Computed values

ordered CuIn$_{0.5}$Ga$_{0.5}$S$_{2}$ (space group I-4) by DFT (PBEsol) => computed band gap 0.40 eV
YAgS$_{2}$ (space group C2) by HSE06+BSE => binding energy of the lowest direct exciton 0.280 eV, refractive index at 589 nm with excitons 2.929